Li2Mn2(SO4)3 in Fmm2, element: Li | the removal of an element (r2SCAN, with a rival that only a learned potential relaxed), in part estimated by learned potentials | energy above competing phases after complete Li removal: 50 meV/atom | E_hull after complete Li extraction: 50 meV/atom
tavorite-type lithium iron fluorosulfate | the removal of an element (r2SCAN+U, with a rival that only a learned potential relaxed), in part estimated by learned potentials | energy above competing phases after complete Li removal: -8 meV/atom | E_hull after complete Li extraction: -8 meV/atom